Y6Al2SiS14 (P3, #143) / r2SCAN+U ΔSCF, scaled to measurement / estimated energy of the first Ce³⁺ 4f–5d absorption band: 2.75 eV
Sr2AlO3F (P4/nmm) / r2SCAN+U ΔSCF, scaled to measurement / estimated energy of the first Ce³⁺ 4f–5d absorption band: 3.58 eV